{"formula": "Co1 La1 Si1", "sg": "I41md", "xc": "r2SCAN", "mass per unit volume [g cm⁻³]": 6.217, "mean NN distance [Å]": 2.537, "unit-cell parameter a [Å]": 4.242, "lattice constant c [Å]": 13.41, "Co-site bond length averaged over the 3 nearest neighbours [Å]": 2.346}
{"formula": "Cu1 Ga1 V4", "sg": "Cmmm", "xc": "r2SCAN", "mass per unit volume [g cm⁻³]": 7.002, "mean NN distance [Å]": 2.548, "unit-cell parameter a [Å]": 4.347, "lattice parameter b [Å]": 8.448, "lattice constant c [Å]": 4.353, "Cu-site bond length averaged over the 14 nearest neighbours [Å]": 2.776}
{"formula": "C1 Ge2 Pb1 Si3 Sn1", "sg": "Pm", "xc": "PBEsol", "mass per unit volume [g cm⁻³]": 5.443, "mean NN distance [Å]": 2.220, "unit-cell parameter a [Å]": 6.241, "lattice parameter b [Å]": 4.022, "lattice constant c [Å]": 6.909, "conventional-cell β [degrees]": 93.49}
{"formula": "MgB2Se4", "sg": "I4/m", "xc": "r2SCAN", "mass per unit volume [g cm⁻³]": 4.152, "mean NN distance [Å]": 2.161, "unit-cell parameter a [Å]": 7.228, "lattice constant c [Å]": 5.539, "avg. distance from Se to its 2 NNs [Å]": 2.072}
{"formula": "Eu1 Ga1 Si1 Zn2", "sg": "I4mm", "xc": "PBEsol", "mass per unit volume [g cm⁻³]": 7.064, "mean NN distance [Å]": 2.591, "unit-cell parameter a [Å]": 4.125, "lattice constant c [Å]": 10.52, "Eu-site bond length averaged over the 16 nearest neighbours [Å]": 3.249}
{"formula": "In2 Mg1 Sc3", "sg": "P4/mmm", "xc": "r2SCAN", "mass per unit volume [g cm⁻³]": 4.796, "mean NN distance [Å]": 3.067, "unit-cell parameter a [Å]": 3.557, "lattice constant c [Å]": 10.64, "Mg-site bond length averaged over the 8 nearest neighbours [Å]": 3.064}
{"formula": "ruthenium monoboride", "sg": "Immm", "xc": "r2SCAN", "mass per unit volume [g cm⁻³]": 9.039, "mean NN distance [Å]": 1.968, "unit-cell parameter a [Å]": 2.918, "lattice parameter b [Å]": 4.938, "lattice constant c [Å]": 5.707, "shortest interatomic distance involving Ru [Å]": 2.128}
{"formula": "NbZr3Ti2N6", "sg": "P-3m1", "xc": "r2SCAN", "mass per unit volume [g cm⁻³]": 6.883, "mean NN distance [Å]": 2.206, "unit-cell parameter a [Å]": 3.149, "lattice constant c [Å]": 15.35, "Nb-site bond length averaged over the 6 nearest neighbours [Å]": 2.228}
{"formula": "Rb2LiIrI4Br2", "sg": "C2/m", "xc": "r2SCAN", "mass per unit volume [g cm⁻³]": 4.826, "mean NN distance [Å]": 2.790, "unit-cell parameter a [Å]": 13.41, "lattice parameter b [Å]": 7.911, "lattice constant c [Å]": 6.847, "conventional-cell β [degrees]": 100.6}
{"formula": "Br2 Hg1 I2 Zr2", "sg": "C2/m", "xc": "r2SCAN", "mass per unit volume [g cm⁻³]": 5.658, "mean NN distance [Å]": 2.961, "unit-cell parameter a [Å]": 19.50, "lattice parameter b [Å]": 3.641, "lattice constant c [Å]": 6.622, "conventional-cell β [degrees]": 95.97}
{"formula": "ordered PtI0.5Br1.5", "sg": "P1", "xc": "r2SCAN", "mass per unit volume [g cm⁻³]": 6.848, "mean NN distance [Å]": 2.472, "unit-cell parameter a [Å]": 6.350, "lattice parameter b [Å]": 6.741, "lattice constant c [Å]": 8.778, "avg. distance from I to its 2 NNs [Å]": 2.593}
{"formula": "BeZn3Te3S", "sg": "Cm", "xc": "r2SCAN", "mass per unit volume [g cm⁻³]": 5.248, "mean NN distance [Å]": 2.353, "unit-cell parameter a [Å]": 8.219, "lattice parameter b [Å]": 8.253, "lattice constant c [Å]": 7.059, "conventional-cell β [degrees]": 125.0}
{"formula": "Ga1 Ge1 K1 S4", "sg": "I-4", "xc": "r2SCAN", "mass per unit volume [g cm⁻³]": 2.833, "mean NN distance [Å]": 2.360, "unit-cell parameter a [Å]": 6.601, "lattice constant c [Å]": 8.332, "Ge-site bond length averaged over the 4 nearest neighbours [Å]": 2.226}
{"formula": "Rb2NaTlI4", "sg": "P2/m", "xc": "HSE06", "mass per unit volume [g cm⁻³]": 4.133, "mean NN distance [Å]": 3.479, "unit-cell parameter a [Å]": 8.740, "lattice parameter b [Å]": 5.034, "lattice constant c [Å]": 8.761, "conventional-cell β [degrees]": 109.2}
{"formula": "Mg1 Se1 Te2 Zn2", "sg": "P3m1", "xc": "r2SCAN", "mass per unit volume [g cm⁻³]": 4.806, "mean NN distance [Å]": 2.579, "unit-cell parameter a [Å]": 4.286, "lattice constant c [Å]": 10.63, "Mg-site bond length averaged over the 4 nearest neighbours [Å]": 2.736}
{"formula": "Cu1 Pd2 Sc1", "sg": "I4/mmm", "xc": "r2SCAN", "mass per unit volume [g cm⁻³]": 8.801, "mean NN distance [Å]": 2.737, "unit-cell parameter a [Å]": 4.067, "lattice constant c [Å]": 7.330, "Sc-site bond length averaged over the 12 nearest neighbours [Å]": 2.784}
{"formula": "Mg3 O1 Sn1", "sg": "Pm-3m", "xc": "r2SCAN", "mass per unit volume [g cm⁻³]": 4.203, "mean NN distance [Å]": 2.353, "unit-cell parameter a [Å]": 4.345, "Sn-site bond length averaged over the 12 nearest neighbours [Å]": 3.072}
{"formula": "zirconium monotelluride", "sg": "I41md", "xc": "r2SCAN", "mass per unit volume [g cm⁻³]": 7.468, "mean NN distance [Å]": 2.925, "unit-cell parameter a [Å]": 3.830, "lattice constant c [Å]": 13.27, "Zr-site bond length averaged over the 6 nearest neighbours [Å]": 2.925}
{"formula": "GaAsO4", "sg": "I-4", "xc": "PBEsol", "mass per unit volume [g cm⁻³]": 3.530, "mean NN distance [Å]": 1.729, "unit-cell parameter a [Å]": 5.109, "lattice constant c [Å]": 7.519, "experimental value": "GaAsO4 (hexagonal, P3121): density = 4.2 g/cm³"}
{"formula": "Au9 Hf1 Ti2", "sg": "P-3m1", "xc": "r2SCAN", "mass per unit volume [g cm⁻³]": 15.84, "mean NN distance [Å]": 2.918, "unit-cell parameter a [Å]": 5.879, "lattice constant c [Å]": 7.167, "avg. distance from Ti to its 12 NNs [Å]": 2.935, "avg. distance from Hf to its 12 NNs [Å]": 2.936}
{"formula": "Se2 Sn1 Te2 Ti1", "sg": "P2/m", "xc": "rVV10", "mass per unit volume [g cm⁻³]": 5.617, "mean NN distance [Å]": 2.698, "unit-cell parameter a [Å]": 6.403, "lattice parameter b [Å]": 3.847, "lattice constant c [Å]": 6.964, "conventional-cell β [degrees]": 92.41}
{"formula": "Hf3Mo2WN6", "sg": "R32", "xc": "r2SCAN", "mass per unit volume [g cm⁻³]": 10.93, "mean NN distance [Å]": 2.076, "unit-cell parameter a [Å]": 6.284, "lattice constant c [Å]": 13.26, "avg. distance from W to its 5 NNs [Å]": 2.083, "avg. distance from Mo to its 5 NNs [Å]": 2.171}
{"formula": "Pb2 S1 Se2 Sn1", "sg": "P-3m1", "xc": "r2SCAN", "mass per unit volume [g cm⁻³]": 7.193, "mean NN distance [Å]": 3.005, "unit-cell parameter a [Å]": 4.285, "lattice constant c [Å]": 10.50, "Sn-site bond length averaged over the 6 nearest neighbours [Å]": 3.013}
{"formula": "aluminum arsenide", "sg": "P42/mnm", "xc": "r2SCAN", "mass per unit volume [g cm⁻³]": 3.533, "mean NN distance [Å]": 2.441, "unit-cell parameter a [Å]": 6.892, "lattice constant c [Å]": 4.033, "As-site bond length averaged over the 4 nearest neighbours [Å]": 2.458, "experimental value": "AlAs (zincblende, F-43m): density = 3.76 g/cm³ (calculated from lattice parameter)"}